Q: What does r²SCAN give for Ti2MoAu2 (Cmmm)?
A: The absorptive part ε2 of the interband dielectric function averaged from 800 to 2500 nm is 36.

Q: What does r²SCAN+rVV10 give for BaSn2Bi (Cmcm)?
A: The absorptive part ε2 of the interband dielectric function averaged from 800 to 2500 nm is 31.